DFT results

According to LDA+SOC, Br substituting for Se (site 5 of 5) in Ge8SSe7 [Pm] (7.14% Br) has a theoretical widest DOS gap near the Fermi level EF of 0.505 eV and a theoretical ε(lowest unoccupied) − ε(highest occupied) of 0.000 eV.
At the DFT (PBE) level, InSb3Se2Te4 [Cm, no. 8] shows a minimum interatomic distance of 2.784 Å.
According to DFT (PBEsol), HFeSe2 [Pnma] has an E_form of -0.17 eV atom⁻¹.
At the vdW-DF2 level, WTiSi4(110) surface [F222, no. 22] (4.0 Å thick film) shows a N(E) within ~0.2 eV of EF of 0.598 states/eV per atom.
At the PBE+D3 level, a neutral vacant oxygen site (VO) in rhombohedral indium(III) oxide (30 atoms/cell) shows a theoretical ε(lowest unoccupied) − ε(highest occupied) of 0.109 eV.
At the DFT (PBE) level, Ga2Al3As4Sb [R3m] (remark: doubtful: the gap is so narrow that the bands may be crossed or inverted) shows a theoretical minimum direct band gap of 0.017 eV.
At the DFT (PBE) level, D022 vanadium trialuminide(100) surface (5.7 Å thick film) shows a vacuum work function of 4.40 eV.
In experiments on GaAs (F-43m), the ionisation energy is 5.5 eV (photoemission threshold). According to DFT (PBEsol), 2H-gallium(III) arsenide(11-20) surface (12.0 Å thick film) has a valence band maximum below the vacuum level of 5.05 eV.
According to DFT (PBEsol), SnVO4 [Cmmm, no. 65] has a unit-cell parameter a of 6.498 Å, a cell parameter along the b axis of 6.530 Å, a lattice constant c of 3.100 Å, a volumetric mass density of 5.899 g/cm3, an average nearest-neighbor distance ⟨dNN⟩ of 1.942 Å and a minimum interatomic distance of 1.891 Å.
At the DFT-LDA level, SnSi2(100) surface [I-4m2, no. 119] (4.1 Å film with H-terminated surfaces) shows a theoretical minimum direct band gap of 1.299 eV.
According to HSE03, ordered Sc0.25Al0.75N [Pm-3m, no. 221] has a theoretical bandgap of 3.20 eV.
According to vdW-DF-C09, 1T-platinum diselenide [P-3m1, no. 164] has a N(E) within ~0.2 eV of EF of 0.226 states/eV per atom and a ⟨vF⟩ of 4.069 10⁵ m/s.
At the PBE+D3(BJ) level, an atomically thin sheet of monoclinic molybdenum ditelluride (layer number N = 1) shows an average nearest-neighbor distance ⟨dNN⟩ of 2.730 Å, a vertical height h between the lowest and highest atoms of 4.139 Å, a unit-cell parameter a of 3.374 Å and a cell parameter along the b axis of 6.352 Å.
According to DFT (PBEsol), MoTiP2(010) surface [Imm2, no. 44] (8.2 Å thick film) has a N(E) within ~0.2 eV of EF of 0.676 states/eV per atom.
According to MACE-MPA-0 (machine-learned potential), ZnCaO2 [Cmmm, no. 65] has an E_form of -2.22 eV atom⁻¹.
At the revPBE level, Al2Hf6CN(110) surface [C2/m, no. 12] (9.5 Å thick film) shows a theoretical bandgap of 0.00 eV.